First-principles data

Crystal & Symmetry & Case & Method & Result \\
\hline
SiSn & Cm & +1.5% uniaxial strain along [010], other dimensions held & SevenNet-0 (machine-learned potential) & strain energy per atom 1.194 meV atom⁻¹; uniaxial tensile stress (negative in compression) 0.931 GPa \\
cubic NiW2 & Fm-3m, #225 & - & DFT (PBEsol) & E_form 0.80 eV/atom \\